{"formula": "Ba4SrCaO6", "sg": "C2/m, no. 12", "xc": "SCAN+rVV10", "remark": "doubtful: the cell and its end members may not have kept one structure", "energy of mixing from Ba2SrO3 and Ba2CaO3 in the Immm structure [meV/atom]": 2.805}